Computed values

Formula & Space group & Functional & Remark & Result \\
\hline
CdSnO3 & R32 & AM05 & doubtful: the gap is so narrow that the bands may be inverted & harmonic average of the effective mass of holes over crystal directions 1.686 m0 \\
3C-Ag & - & DFT-LDA & - & mean density of states in a window of roughly ±0.2 eV centred on E$_F$ 0.276 states/eV per atom; mean magnitude of the group velocity on the Fermi surface 13.83 10⁵ m/s \\